{"formula": "BiMgBaCl", "sg": "P4/nmm, #129", "case": "pressurized to 1.5 GPa", "xc": "GGA-PBE", "DOS within ~0.2 eV of EF [states/eV per atom]": 0.289}